4H-SiC, point defect Nb_C, 4H structure, niobium relaxes away from the quasi-cubic carbon site, net charge +1, 1 × 10^20 defects/cm^3, ignoring scattering by free carriers, mean over all directions | PBEsol (partly with r2SCAN force constants) + T-matrix and Boltzmann transport (remark: the same calculation in r2SCAN missed its lab check on dopants that give free carriers; from a small supercell, whose images affect the defect strongly) | lattice thermal conductivity at 300 K (with only the defect's mass change) 167 W/(m K)